Computed values

galena (PbS) [Fm-3m], interstitial Al | HSE06 | minimum Al–S interatomic distance in charge state +3 2.26 Å